Simulation summary

## hydroxylated monoclinic HfO2(-111), with 2.3 terminal OH and 2.3 bridging OH per nm², after adsorbing 3.1 HCl per nm², reaction HCl(g) → HCl(surface, split or whole), 1.31 nm² cell
r2SCAN+rVV10 results
remark: not checked against measurements; a rebuilt layer, which a real surface needn't reach
avg. reaction energy, zero to current coverage: -1.79 eV
average reaction energy from 1.5 per nm² to this coverage: -1.67 eV